First-principles data

Compound; System; Method; Remark; Result
gas-phase dissociative electron attachment e⁻ + CrO2(OiPr)2 → CrO(OiPr)2⁻ + O; -; PBE0-D3(BJ)//ωB97X-D3(BJ); "not checked against measurements; the double hybrid and the other functionals disagree"; thermochemical threshold energy at 0 K 2.54 eV
ZnO (hexagonal, P63mc) with 2.78% Re occupancy on the Zn site (1.2×10²¹ cm⁻³); periodic array of neutral dopants, undoped r2SCAN lattice, site symmetry 1, no SOC; TASK on r2SCAN geometries; "not checked against measurements; another form is close in energy, and other methods may prefer it; the conduction band edge is ill-defined"; "shift on doping of the lowest level into which the conduction band edge splits (minority spin) -0.821 eV; spectral weight of the lowest level into which the conduction band edge splits (minority spin) 37 %; shift on doping of the second-lowest level into which the conduction band edge splits (minority spin) 0.460 eV; spectral weight of the second-lowest level into which the conduction band edge splits (minority spin) 57 %"